First-principles data

r2SCAN meta-GGA run on Ga-site vacancy with 2 H atoms added, near the interface of Al₂SiO₅ on (0001) GaN, Ga-face GaN(0001)/Al₂SiO₅, interface no. 1, 3.5 Å on the GaN side (remark: one site in one model; a metastable level in HSE06; a broken-symmetry spin state; the same calculation in HSE06 missed its lab check) finished: E(+1/0) − E_V, with E_V of GaN = 0.07 eV
TASK run on nitrogen-vacancy–hydrogen complex near the interface of Si₃N₄-capped polar GaN, Ga-face GaN(0001)/Si₃N₄, interface no. 1, 1.4 Å on the GaN side (remark: one site in one model; the passivant doesn't stay bonded at the defect; the defect moves or rebonds away from this site; its depth differs with its charge; the same calculation in HSE06 missed its lab check) finished: E(+2/+1) − E_V, with E_V of GaN = 1.64 eV, E(+1/0) − E_V, with E_V of GaN = 1.70 eV, E(0/-1) − E_V, with E_V of GaN = 3.01 eV, E(-1/-2) − E_V, with E_V of GaN = 3.04 eV
TASK run on an N vacancy with added H near the interface of SiO2 on the polar faces of GaN, 1.3 Å into the GaN from interface 1, the Ga face, (0001), of GaN against SiO2 (remark: one site in one model; a metastable level in HSE06; the passivant doesn't stay bonded at the defect; includes a wider rearrangement of the stack; the same calculation in HSE06 missed its lab check) finished: E(-1/-2) − E_V, with E_V of GaN = 2.62 eV
HSE06 hybrid DFT run on near-interface Ga vacancy in a pseudomorphic Al₀.₅Ga₀.₅N/GaN(0001) heterostructure, d = 6.2 Å from interface 1 into GaN, (0001) Ga-face of GaN abutting Al₀.₅Ga₀.₅N, NN: 4 N (remark: one site in one model; a metastable level; the defect moves or rebonds away from this site; this method missed its lab check) finished: E(+3/+2) − E_V, with E_V of GaN = 0.93 eV, energy from the +3/+2 defect transition level up to the GaN CBM = 2.29 eV, E(+3/+2) − E_V, with E_V of Al₀.₅Ga₀.₅N = 1.40 eV, energy from the +3/+2 defect transition level up to the Al₀.₅Ga₀.₅N CBM = 2.75 eV
HSE06 hybrid DFT run on an N vacancy near the interface of pseudomorphic Al0.25Ga0.75N on GaN(0001), 1.0 Å into the Al0.25Ga0.75N from interface 1, the Ga face, (0001), of GaN against Al0.25Ga0.75N (remark: one site in one model; a metastable level; this method missed its lab check) finished: E(+3/+2) − E_V, with E_V of GaN = 0.52 eV, E(+2/+1) − E_V, with E_V of GaN = 0.42 eV
r2SCAN meta-GGA run on an O vacancy with added 2 H near the interface of Al2O3 on GaN(0001), 0.8 Å into the amorphous Al2O3 from interface 1, the Ga face, (0001), of GaN against Al2O3 (remark: one site in one model; a metastable level in HSE06; the passivant doesn't stay bonded at the defect; a nearby site is lower; a lower state of another sort isn't counted; the same calculation in HSE06 missed its lab check) finished: E(+4/+3) − E_V, with E_V of GaN = 0.81 eV